First-principles data

r²SCAN gives O substituting for N in Ca2RhPdN in P4/mmm (1 in 6) a substitution energy of -2.4 eV.